{"compound": "Hf2Ru", "space_group": "P4/mmm", "system": "(110) slab, t_film = 4.5 Å", "method": "HISS", "density of states within about 0.2 eV of the Fermi level [states/eV per atom]": 0.703}
{"compound": "CrMn2Si", "space_group": "Fm-3m", "method": "PBEsol+SOC", "density of states within about 0.2 eV of the Fermi level [states/eV per atom]": 0.866}
{"compound": "Mn2Ga2Se5", "space_group": "P-3m1", "method": "rVV10", "remark": "not the ground state", "density of states within about 0.2 eV of the Fermi level [states/eV per atom]": 0.283, "shear modulus (Hill average) [GPa]": 18.59, "Young's modulus (Hill average) [GPa]": 47.60, "elastic constant C11 [GPa]": 71.56, "elastic constant C12 [GPa]": 25.07, "elastic constant C13 [GPa]": 17.56}
{"compound": "Rh3Ga2Al2", "space_group": "R-3m", "method": "HISS+SOC", "density of states within about 0.2 eV of the Fermi level [states/eV per atom]": 0.385}
{"compound": "ScPd6Ga2", "space_group": "C2/m", "system": "(010) surface, 9.0 Å film", "method": "DFT-r2SCAN", "density of states within about 0.2 eV of the Fermi level [states/eV per atom]": 0.463}
{"compound": "HfZrSbAs", "space_group": "P-6m2", "system": "(11-20) slab, t_film = 9.7 Å", "method": "rev-vdW-DF2", "density of states within about 0.2 eV of the Fermi level [states/eV per atom]": 0.517}
{"compound": "NaCl-type NpAs", "system": "(001) slab, t_film = 8.6 Å", "method": "DFT-r2SCAN", "density of states within about 0.2 eV of the Fermi level [states/eV per atom]": 1.014, "spin polarisation near the Fermi level [%]": 95.56, "largest spin moment on one atom [μB]": 3.690}
{"compound": "UVC2", "space_group": "Pnma", "system": "(100) slab, t_film = 11.0 Å", "method": "DFT-r2SCAN", "density of states within about 0.2 eV of the Fermi level [states/eV per atom]": 0.700, "spin polarisation near the Fermi level [%]": 34.04}
{"compound": "Ta2Nb2C3", "space_group": "R-3m", "system": "(11-20) surface, 7.8 Å film", "method": "HISS", "density of states within about 0.2 eV of the Fermi level [states/eV per atom]": 0.330}
{"compound": "ScZrBi", "space_group": "P4/nmm", "method": "DFT (LDA)", "density of states within about 0.2 eV of the Fermi level [states/eV per atom]": 0.970}
{"compound": "RhCo", "space_group": "P4/mmm", "method": "PBEsol+SOC", "density of states within about 0.2 eV of the Fermi level [states/eV per atom]": 1.786, "largest spin moment on one atom [μB]": 1.654, "largest orbital moment on one atom, in size [μB]": 0.092}
{"compound": "Fe3Pt2", "system": "(001) film, about 9 Å thick ({100} on the underlying cubic axes), with Co for the outermost Fe", "method": "DFT (LDA)", "density of states within about 0.2 eV of the Fermi level [states/eV per atom]": 1.462, "spin polarisation near the Fermi level [%]": -73.40, "largest spin moment on one atom [μB]": 2.785}
{"compound": "La2Rh2Ga", "space_group": "Cmce", "system": "(110) slab, t_film = 10.1 Å", "method": "DFT-PBEsol", "density of states within about 0.2 eV of the Fermi level [states/eV per atom]": 0.918}
{"compound": "Ti4AuGaC2", "space_group": "P-6m2", "method": "vdW-DF2", "density of states within about 0.2 eV of the Fermi level [states/eV per atom]": 0.678}
{"compound": "ZrTiPdIn", "space_group": "P4mm", "method": "WC", "density of states within about 0.2 eV of the Fermi level [states/eV per atom]": 1.049, "mean Fermi velocity [10⁵ m/s]": 2.584}
{"compound": "WIr2Al", "system": "(110) thin film, ~10 Å thick", "method": "DFT-r2SCAN", "density of states within about 0.2 eV of the Fermi level [states/eV per atom]": 0.599}
{"compound": "Sc5Ru4Rh", "space_group": "P4/mmm", "method": "optB88-vdW", "density of states within about 0.2 eV of the Fermi level [states/eV per atom]": 0.727}
{"compound": "Ti2ZnGe3", "space_group": "Amm2", "system": "(010) surface, 7.3 Å film", "method": "SG4", "remark": "doubtful: the cells may differ in a second way, such as a distortion that only some of them made, so their differences needn't come from the stated change", "density of states within about 0.2 eV of the Fermi level [states/eV per atom]": 0.699}
{"compound": "MgZrSb2", "space_group": "P-3m1", "system": "(10-10) surface, 7.1 Å film", "method": "DFT (LDA)", "density of states within about 0.2 eV of the Fermi level [states/eV per atom]": 0.394}
{"compound": "AuAl2", "system": "(311) film, about 13 Å thick", "method": "DFT-r2SCAN", "density of states within about 0.2 eV of the Fermi level [states/eV per atom]": 0.419}
{"compound": "Rh4Ni", "space_group": "Immm", "system": "(001) slab, t_film = 6.6 Å", "method": "r2SCAN+SOC", "density of states within about 0.2 eV of the Fermi level [states/eV per atom]": 1.089, "largest spin moment on one atom [μB]": 0.963, "largest orbital moment on one atom, in size [μB]": 0.091}
{"compound": "Mg3Y3PdCu2", "space_group": "P-62m", "method": "DFT-r2SCAN", "density of states within about 0.2 eV of the Fermi level [states/eV per atom]": 0.967}
{"compound": "LiNi2Si", "system": "(110) thin film, thickness ~10 Å, Mg replacing the outermost Li atoms", "method": "DFT-PBEsol", "remark": "doubtful", "density of states within about 0.2 eV of the Fermi level [states/eV per atom]": 0.569}
{"compound": "Ag2Cu5", "space_group": "I4/mmm", "system": "(001) slab, t_film = 11.9 Å", "method": "DFT-r2SCAN", "density of states within about 0.2 eV of the Fermi level [states/eV per atom]": 0.290}